Calculated properties

* C13H9N3O6S2 (P-1): r2SCAN+rVV10 electrons per atom (filled shells, N 2p) 1.8, band centre from the valence band top (filled shells, N 2p) -8.41 eV, electrons per atom (filled shells, S 3p) 3.7, band centre from the valence band top (filled shells, S 3p) -3.33 eV
* Cu₃Er₃Sb₄ (I4̄3d, no. 220): DFT-r2SCAN electron density of states mass 0.41 m_e, effective density of conduction states at 300 K 6.7e+18 per cm³, distance to the next conduction band 0.00 eV, hole mass 0.89 m_e, hole density of states mass 4.0 m_e, effective density of valence states at 300 K 2e+20 per cm³
* TaRh6Ga5 (Cmmm): DFT-r2SCAN absorption of a small sphere in water (400 to 700 nm) 11 μm²/μm³, absorption of a small sphere in water (700 to 1350 nm) 5.2 μm²/μm³
* Al₂HfO₈Sr₃ (P3̄m1, no. 164): DFT-r2SCAN mean Bader charge (Sr) 1.62 e, mean Bader charge (Al) 2.55 e, mean Bader charge (Hf) 2.69 e, mean Bader charge (O) -1.58 e
* O₁₂Sc₂Si₃Sr₃ (Ia3̄d, no. 230): DFT-r2SCAN field gradient Vzz (Sr) -10.2 ×10²¹ V/m², field gradient's asymmetry (Sr) 0.60, quadrupole coupling size (Sr) 75.0 MHz, highest NQR line (Sr) 12.1 MHz, field gradient Vzz (Sc) 3.57 ×10²¹ V/m², field gradient's asymmetry (Sc) 0.00
* Cu₂HfS₄Zn (I4̄2m, no. 121): DFT-r2SCAN field gradient Vzz (Cu) -0.73 ×10²¹ V/m², field gradient's asymmetry (Cu) 0.00, quadrupole coupling size (Cu) 3.90 MHz, highest NQR line (Cu) 1.95 MHz, field gradient Vzz (Zn) 0.39 ×10²¹ V/m², field gradient's asymmetry (Zn) 0.00
* Cu₂NbSn₄Zr (P4mm, no. 99): DFT-r2SCAN states at the Fermi level per eV per atom of its element (Zr 4d) 0.55, states at the Fermi level per eV per atom of its element (Nb 4d) 0.69, states at the Fermi level per eV per atom of its element (Cu 3d) 0.049, states at the Fermi level per eV per atom of its element (Sn 5s) 0.008, states at the Fermi level per eV per atom of its element (Sn 5p) 0.11
* IrO₇Y₃ (P2₁/m, no. 11): DFT-r2SCAN electron effective mass 4.50 electron masses
* AgMgPt2O6 (Cmmm): DFT-r2SCAN field gradient Vzz (Ag) 18.3 ×10²¹ V/m², field gradient's asymmetry (Ag) 0.31, field gradient Vzz (Mg) 1.55 ×10²¹ V/m², field gradient's asymmetry (Mg) 0.87, quadrupole coupling size (Mg) 7.47 MHz, highest NQR line (Mg) 2.02 MHz
* Ba₇Bi₄O (C2/m, no. 12): r2SCAN+rVV10 calculated least direct gap with spin-orbit coupling 0.98 eV
* Na2MnBr6 (P21/c): r2SCAN+U+rVV10 electron effective mass 1.80 electron masses
* CoNiZnSn (F-43m): DFT-r2SCAN plasma frequency 6.20 eV, rms Fermi velocity 8.79 ×10⁵ m/s, resistivity times mean free path 11.8 ×10⁻¹⁶ Ω m², spin polarisation of current 64 %